Calculated properties

RPBE//rev-vdW-DF2 predicts that the reaction Ir(C2H4)2(Cp)* → Ir(cyclo[CCHCHCHCH])(C2H4)2* + H* on Ir(111) precovered with 5.6 CO per nm² (slab area 1.61 × 10⁻¹⁴ cm² per cell) (remark: the reactant is unbound in this method, so this means little) has an activation energy from the adsorbed reactant of 0.66 eV.